Calculated properties

| Formula | Symmetry | Method | ΔEf [eV atom⁻¹] |
|---|---|---|---|
| TlMn15S15Cl | R3m | HSE06 | -1.08 |
| Lu4Ni3Si3I | P-6m2 | r2SCAN | -0.89 |